Calculated properties

HSE06 run on ScCu4P2 [R-3m], (11-20) surface, 3.9 Å film (remark: doubtful: it includes the strain energy of another functional's geometry) finished: surface energy = 1.01 J/m²
rev-vdW-DF2 run on YAl [Cmcm, no. 63], (001) face, film 4.4 angstroms in thickness (remark: doubtful: it includes the strain energy of another functional's geometry) finished: surface energy = 1.32 J/m²